Calculated properties

When HgSb2O6 (P-31m) is calculated with DD-RSH-CAM with spin-orbit coupling, the calculated DD-RSH-CAM minimum direct gap minus fundamental gap is 0.81 eV.
When Zr3Ge (I-4) is calculated with r²SCAN, the K_0 is 114 GPa.
We ran r²SCAN+rVV10 on TiRh2Cu (P4/mmm) and found that its shear modulus μ is 92 GPa and its Young's modulus is 244 GPa.
We ran r²SCAN on Sr3Hg3Sn2 (Cmcm) and found that its density is 7.57 g/cm^3, its E_compound − E_competing phases is 27 meV atom⁻¹, its cohesive energy of the solid is 2.29 eV/atom and its electronic DOS g(E_F) is 0.38 per eV per atom.
When Er3InS6 (Pnnm) is calculated with r²SCAN, the shear modulus μ is 43 GPa and the Young's modulus is 110 GPa.
When C15b ZrNi5 is calculated with r²SCAN, the density is 8.70 g/cm^3, the E_compound − E_competing phases is 0 meV atom⁻¹, the cohesive energy of the solid is 5.13 eV/atom and the electronic DOS g(E_F) is 0.68 per eV per atom.
We ran r²SCAN on BaNi2Sn2 (C2/m) and found that its surface energy for the energetically favored orientation and termination is 0.47 J m-2 and its WF of the most easily formed facet in its most stable termination is 1.97 eV.
We ran RPA, on RPBE's structures on the (001) surface of NbRh (Pmma) and found that its RPA adsorption energy of CO is -1.00 eV.